Simulation summary

formula	symmetry	method	longest distance from Si to its first shell of neighbours [Å]
ordered Hf0.25Ti0.75Si	Pmn2_1, #31	LDA	2.872